Simulation summary

r2SCAN+D3(BJ) gives Cs2Rb2HFBr2 [P2/m] (remark: doubtful: it includes the strain energy of another functional's geometry) a mixing enthalpy with respect to P2/m Rb<sub>4</sub>HFBr<sub>2</sub> and P2/m Cs<sub>4</sub>HFBr<sub>2</sub> of 16.20 meV atom⁻¹.

DFT-HSE06 gives Rb3CsHFBr2 [Pm, no. 6] (remark: doubtful: it includes the strain energy of another functional's geometry) a mixing enthalpy with respect to P2/m Rb<sub>4</sub>HFBr<sub>2</sub> and P2/m Cs<sub>4</sub>HFBr<sub>2</sub> of 2.283 meV atom⁻¹.